adlayer of MeCp on Al/Sc-terminated Al3Sc(111), cell cross-section 2.03 nm^2
functional: rev-vdW-DF2
work function (2.0 per nm²): 3.78 eV
mean Bader charge per adsorbate (2.0 per nm²): -0.62 e

amorphous Al₂O₃ surface with an OH density of 7.2 nm⁻², reaction [C4H7O2]* + MoCl5 → Cl* + [C4H7O2]MoCl4* at a full inhibitor layer of butanoic acid (bound by nPrCOOH + OH* → C4H7O2* + H2O; 4.5 per nm²), 1.11 nm² periodic slab, gas held at 10 Pa
functional: transition-state theory on optB88-vdW//r²SCAN+rVV10
remark: not checked against measurements; from a constrained structure, not a true saddle; in the adsorbed product the ligand only bridges to the surface; one patch of a glass that a learned potential made; the constraint may raise the top; the slab has a lower form; with estimated vibrations
log10 of the reverse rate constant in s⁻¹ (400 °C): 6.3

wurtzite-type ZnO with beryllium substituted on 16.7% of the cation sites, cell relaxed to zero stress, single Zn₄₀Be₈O₄₈ SQS, all units switched together via the layered hexagonal phase
functional: DFT (LDA)
remark: not checked against measurements
switching barrier: 185.4 meV per formula unit
energy of the reversed state relative to the start, with the dopants left in place: -0.2 meV per formula unit
spontaneous polarization (half the charge switched along c): 93.4 μC/cm²

bare Cu(111) against ZrO₂(1̄11) (monoclinic, hydroxylated, 4.5 bridging OH per nm²), initial uptake of HfCl4 after the inhibitor butylphosphonic acid (100 Pa; a full layer wherever it stays), precursor pressure at the surface 10 Pa
functional: transition-state theory on r²SCAN+rVV10 (no better than guessing on published processes)
remark: this method missed its lab check on sticking probabilities; first steps on ideal surfaces, not a film's selectivity; the limits are for a further step that takes 1 s or no time; this approach missed its lab check on selectivity; uptake on Cu(111) is rough; uptake on ZrO2 is rough
lower limit of log10 of the uptake rate on Cu(111) over that on ZrO2 (150 °C): -15.8
lower limit of log10 of the uptake rate on Cu(111) over that on ZrO2 (250 °C): -10.2
lower limit of log10 of the uptake rate on Cu(111) over that on ZrO2 (350 °C): -10.7
upper limit of log10 of the uptake rate on Cu(111) over that on ZrO2 (150 °C): -2.5
upper limit of log10 of the uptake rate on Cu(111) over that on ZrO2 (250 °C): -2.1
upper limit of log10 of the uptake rate on Cu(111) over that on ZrO2 (350 °C): -1.8

OH-terminated amorphous HfO₂ (6.7 OH nm⁻²), surface Hf atom (bonded to 6 O, and to F of the adsorbate; 3.1 Å below the adsorbate-free surface's top heavy atom) beside intact adsorbed MoF6, surface concentration Γ = 0.84 nm⁻²
functional: r²SCAN on r²SCAN+rVV10 geometries
remark: one small patch, and a learned potential made the glass; partly dissociated, with a bond stretched by over 18%; a bond of the surface opens
Bader charge of Hf (ground state): 2.69 e
Bader charge of Hf (with the core hole, counting its charge): 2.86 e

Ta₄N₃ (I4/mmm), Alᵢ center, chemically ordered alloy
functional: optB86b-vdW on r²SCAN geometries
remark: not checked against measurements
solution energy (against bulk Al): 5.60 eV

zinc blende AlN co-doped with 25% Zn and 12.5% Ta on the cation sites, fully relaxed Al₃₀Zn₁₂Ta₆N₄₈ supercell, one special quasi-random structure
functional: r²SCAN+rVV10
remark: not checked against measurements
energy relative to the wurtzite phase: 62.8 meV per formula unit

amorphous mixed oxide of indium, gallium and zinc in the atomic proportions 2:1:2, In atom (bonded to 5 O; 2.60 Å from the defect) at interstitial H (charge +1; as a hydroxyl; nearest metals In at 2.6 Å, Zn at 2.7 Å, In at 2.7 Å, In at 2.7 Å and In at 2.8 Å)
functional: LAK on r²SCAN geometries
remark: such values missed their lab check, which had only other elements; a learned potential made the glass
quadrupole coupling C_Q of ¹¹⁵In: -153 MHz

single copper adatom on the silicon (100)-(2×1) surface with one hydrogen atom bonded to every dimer atom
functional: HSE06+D3(BJ)//r²SCAN+rVV10
remark: the same calculation in r2SCAN+rVV10 missed its lab check on metal adatoms; the adatom is metastable, as it's lower once it enters or rearranges the surface; may depend on the cell and k-mesh
adsorption energy from the free atom (negative if bound): -1.191 eV

ZrC (100) surface (Fm3̄m), 16.5 Å slab model cleaved across an interlayer gap of 2.36 Å, relaxed with (1×1) periodicity, each face ending in Zr and C, Zr atom 2.34 Å deeper than the atom nearest the vacuum
functional: DFT-r2SCAN
outward displacement from the bulk site: -0.01 Å
lateral displacement from the bulk site: 0.00 Å
Bader charge: 1.98 e
shortest Zr-C distance: 2.332 Å

InP (P6₃mc), γ-line for a rigid shift of 1/3[1̄21̄0] on the (101̄0) plane, interplanar spacing 2.41 Å at the slip plane
functional: DFT-r2SCAN
remark: not checked against measurements
unstable stacking fault energy (relaxed only along the normal): 1016 mJ/m²
fraction of the slip at the energy's maximum (relaxed only along the normal): 0.5
greatest restoring stress (relaxed only along the normal): 8.05 GPa

gas-phase reaction Ag(OMe) → AgH + HCHO
functional: ωB97M-V//PBE0-D3(BJ)
remark: not checked against measurements
activation enthalpy at 298 K (one step): 107.3 kJ/mol
Gibbs energy of activation at 298 K and 1 bar (one step): 107 kJ/mol
Gibbs energy of activation at 500 K and 1 bar (one step): 107 kJ/mol
Gibbs energy of activation at 700 K and 1 bar (one step): 107 kJ/mol

AlN(10-10), with one NH2 on each top Al and one H on each top N, after adsorbing 4.3 HCl per nm², 0.93 nm^2 surface supercell
functional: rev-vdW-DF2//r²SCAN+rVV10
shift of the vacuum level from the unmodified surface (against the potential deep in the slab): 2.90 eV

perovskite CaTiO3 with 1 Ti for Ca and 1 Ca vacancy in 8 formula units, lowest arrangement found, stress-free
functional: r²SCAN+rVV10
remark: not checked against measurements
energy relative to 0.75 perovskite CaTiO3 + 0.375 rutile TiO2: 201.5 meV per formula unit

Ta(HN(CH3)2)(N(CH3)2)4(NH) adsorbed on N-terminated ε-TaN(10-11)
functional: RPBE//rev-vdW-DF2
remark: the same calculation in rev-vdW-DF2 missed its lab check
formation energy (against Ta(s), CH4(g), NH3(g) and H2(g)): 11.48 eV

ZrSi2 (Cmcm), slip by [100] on (001), between atomic planes 1.83 Å apart, axes c < a < b
functional: LDA on r²SCAN geometries
remark: not checked against measurements
unstable stacking fault energy (relaxed only along the normal): 2105 mJ/m²

gas-phase reaction GeEt4 + NH3 → GeEt3(NH2) + C2H6
functional: transition-state theory on PBE0-D3(BJ)
remark: not checked against measurements; the barrier from the reactants' complex may be much higher
log10 of the rate per molecule in s⁻¹ under 100 Pa of the co-reactant (200 °C): -21.9
log10 of the rate per molecule in s⁻¹ under 100 Pa of the co-reactant (300 °C): -17.5
log10 of the rate per molecule in s⁻¹ under 100 Pa of the co-reactant (400 °C): -14.4

the gas-phase dissociative electron attachment e⁻ + C2HF5 → CF3CHF⁻ + F, parent molecule: pentafluoroethane
functional: ωB97M-V//ωB97X-D3(BJ)
remark: not checked against measurements
thermochemical threshold energy at 0 K: 3.53 eV

gas-phase reaction Al(C2H5)2I → Al(C2H5)2 + I
functional: rev-vdW-DF2//PBE0-D3(BJ)
remark: not checked against measurements
reaction enthalpy at 298 K: 345.1 kJ/mol

Ru₂Si (Pnma)
functional: DFT-PBEsol
lattice constant a: 5.2359 Å
lattice constant b: 3.9928 Å
lattice constant c: 7.384 Å

InGaZnO₄ in a low-density amorphous state at 5.53 g/cm³, Zn atom (bonded to 4 O at 1.90 to 2.09 Å), defect-free quenched configuration #8
functional: HSE06 on r²SCAN geometries
remark: such values missed their lab check; a learned potential made the glass
quadrupole coupling C_Q of ⁶⁷Zn: 35.8 MHz

sinoite (Si₂N₂O), Fe_Si center, charge-state-specific ground-state geometry
functional: DFT-HSE06
remark: not checked against measurements
relaxation volume (charge -1, Fermi level at the valence band top): 11.4 Å³
relaxation volume (charge -1, Fermi level at the conduction band bottom): 2.1 Å³

on Ru(101̄1), the step Ru(cyclo-CH₂CHCHCHCHCH)(a) → Ru(a) + cyclo-CH₂CHCHCHCHCH(a)
functional: optB88-vdW//rev-vdW-DF2
remark: this method puts whole depositions too far uphill
reaction energy (each species adsorbed separately): -0.20 eV

amorphous mixed oxide of indium, gallium and zinc in the atomic proportions 1:4:1, 48 Ga atoms, defect-free quenched configuration #2
functional: LAK on r²SCAN geometries
remark: such values missed their lab check; a learned potential made the glass
mean size of the quadrupole coupling C_Q of ⁷¹Ga (over all): 16.1 MHz
mean size of the quadrupole coupling C_Q of ⁷¹Ga (over the 28 bonded to 4 O): 17.2 MHz
mean size of the quadrupole coupling C_Q of ⁷¹Ga (over the 16 bonded to 5 O): 14.7 MHz
mean size of the quadrupole coupling C_Q of ⁷¹Ga (over the 4 bonded to 6 O): 13.3 MHz